Simulation summary

We ran HISS on Ti2CoZn (110) (P4/mmm, tetragonal) (slab thickness = 4.2 Å) (remark: doubtful: it includes the strain energy of another functional's geometry) and found that its surface energy is 1.86 J/m². When ZrTi2C3 (110) (I4/mmm, tetragonal) (slab thickness = 8.9 Å) is calculated with HSE06 (remark: doubtful: it includes the strain energy of another functional's geometry), the surface energy is 1.63 J/m². We ran vdW-DF3-opt2 on the (111) surface of WRh3 (Pm-3m) (11.0 Å film) (remark: doubtful: it includes the strain energy of another functional's geometry) and found that its surface energy is 2.58 J/m². When W2Mo (001) (Cmcm, orthorhombic) (slab thickness = 11.1 Å) is calculated with LDA (VWN) (remark: doubtful: it includes the strain energy of another functional's geometry), the surface energy is 3.52 J/m². We ran WC on Ta3Nb4 (110) (I4/mmm, tetragonal) (slab thickness = 11.6 Å) (remark: doubtful: it includes the strain energy of another functional's geometry) and found that its surface energy is 2.54 J/m². When Hf2VC3 (110) (I4/mmm, tetragonal) (slab thickness = 4.5 Å) is calculated with HSE12s+SOC (remark: doubtful: it includes the strain energy of another functional's geometry), the surface energy is 1.60 J/m². We ran r2SCAN on Ti5Ru4Ga (110) (P4/mmm, tetragonal) (slab thickness = 8.7 Å) and found that its surface energy is 2.39 J/m². We ran HSE06 on Ba3LaO4 (010) (C2/m, monoclinic) (slab thickness = 9.4 Å) (remark: doubtful: it includes the strain energy of another functional's geometry) and found that its surface energy is 0.73 J/m². When a (10-11) slab of indium(III) telluride (In2Te3) (R-3c, rhombohedral) (slab thickness = 9.2 Å) is calculated with PBEsol (remark: doubtful: the cells may differ in a second way, such as a distortion that only some of them made, so their differences needn't come from the stated change), the surface energy is 0.05 J/m². We ran HSE06 on ZrPt4Pd (010) (Cmcm, orthorhombic) (slab thickness = 17.8 Å) (remark: doubtful: it includes the strain energy of another functional's geometry) and found that its surface energy is 2.34 J/m². We ran r2SCAN on LuPtAl (010) (Pnma, orthorhombic) (slab thickness = 8.7 Å) and found that its surface energy is 1.68 J/m². We ran HSE06 on BaCoTe2O8 (100) (C2/m, monoclinic) (slab thickness = 8.4 Å) and found that its surface energy is 0.72 J/m². When the (101) surface of Al8Si (I4/mmm) (3.6 Å film) is calculated with PBEsol, the surface energy is 1.19 J/m². We ran r2SCAN on V6Ga2C (101) (I4/mmm, tetragonal) (slab thickness = 8.8 Å) and found that its surface energy is 2.37 J/m². When ZrAuIn (110) (F-43m, cubic) (slab thickness = 6.8 Å) is calculated with PBEsol, the surface energy is 1.78 J/m². We ran MEAM (force field) on the (110) surface of Pd4Cu5 (I4/mmm) (5.7 Å film) and found that its surface energy is 1.40 J/m². When Rh3Ni (110) (Pmmm, orthorhombic) (slab thickness = 10.8 Å) is calculated with HSE06 (remark: doubtful: it includes the strain energy of another functional's geometry), the surface energy is 2.18 J/m². When the (110) surface of Sr2Si (Pnma) (4.3 Å film) is calculated with PBEsol, the surface energy is 0.55 J/m². When Y3CoTe (110) (P21/m, monoclinic) (slab thickness = 3.5 Å) is calculated with vdW-DF2 (remark: doubtful: it includes the strain energy of another functional's geometry), the surface energy is 0.76 J/m². When BaAuSbSe3 (010) (P21/m, monoclinic) (slab thickness = 4.1 Å) is calculated with PET-MAD-S 1.6 (machine-learned potential), the surface energy is 0.28 J/m². We ran PET-MAD-S 1.6 (machine-learned potential) on RbNa2TaSe4 (100) (I-42m, tetragonal) (slab thickness = 11.3 Å) and found that its surface energy is 0.23 J/m². We ran LDA on Sc6ZnTe2 (10-10) (P-62m, hexagonal) (slab thickness = 20.0 Å) (remark: doubtful: it includes the strain energy of another functional's geometry) and found that its surface energy is 1.08 J/m². We ran PET-OMat-S (machine-learned potential) on the (10-10) surface of La2Cu6P3 (P-62m) (12.4 Å film) and found that its surface energy is 0.88 J/m². We ran MEAM (force field) on Pd5Cu4 (110) (I4/mmm, tetragonal) (slab thickness = 22.7 Å) and found that its surface energy is 1.62 J/m².